First-principles data

HSE06 run on Ba4Cu2AsP (P2/m, monoclinic) finished: computed band gap = 1.11 eV
HSE06 run on BeZn4S3Te2 (R3m), +2% biaxial strain in the (10-10) plane (remark: without LO-TO splitting) finished: highest zone-center phonon = 504 cm-1